Computed values

a P vacancy near the interface of Al2O3 on In-terminated InP(001), 7.9 Å into the InP from interface 2, the lower cation-terminated (001) face of InP against Al2O3, at a site bonded to 4 In | HISS (remark: one site in one model; a metastable level in HSE06; the same calculation in HSE06 missed its lab check) | thermodynamic charge transition level ε(+3/+2) referenced to the InP valence band maximum 0.64 eV | thermodynamic charge transition level ε(+2/+1) referenced to the InP valence band maximum 0.39 eV | thermodynamic charge transition level ε(+1/0) referenced to the InP valence band maximum 1.38 eV | thermodynamic charge transition level ε(0/-1) referenced to the InP valence band maximum 1.20 eV